Calculated properties

the reaction AlCl3* → AlCl2* + Cl* on Al-terminated RuAl(100) | RPBE//rev-vdW-DF2 (remark: no saddle was found on the path) | forward barrier on the proposed reaction coordinate, measured from the adsorbed reactant 0.51 eV | energy of the highest point on the proposed path relative to the gas-phase reactant -1.16 eV